Simulation summary

amorphous SiO2 with 4.1 OH/nm², Mo(CO)6 adsorbed on a full inhibitor layer of (dimethylamino)dimethyl(octyl)silane (bound by SiMe2(nOct)(NMe2) + H* → SiC10H23* + C2H7N; 2.8 per nm²), less one molecule per cell,, in-plane cell area 1.45 nm², pressure of the gas 10 Pa by transition-state theory on ωB97M-V//r2SCAN+rVV10 (remark: not checked against measurements; a better pose may have been missed; one patch of a glass that a learned potential made; the reference layer relaxed to a lower form; the slab has a lower form; with estimated vibrations) → log₁₀ of the equilibrium fractional surface coverage of the undissociated molecule at 250 °C, reactions excluded -7.8